DFT results

We ran DFT (r2SCAN) on CaSnV2O8 in No. 12 and found that its formation enthalpy is -2.58 eV/atom.

When electrons in BiGeF7 in No. 4 is calculated with r²SCAN + SOC, the thermoelectric power at 600 K and a carrier density of 1e+18 cm⁻³ is -644 μV K⁻¹, the thermoelectric power at 600 K and a carrier density of 1e+19 cm⁻³ is -447 μV K⁻¹, the thermoelectric power at 600 K and a carrier density of 1e+20 cm⁻³ is -258 μV K⁻¹ and the thermoelectric power at 600 K and a carrier density of 1e+21 cm⁻³ is -117 μV K⁻¹.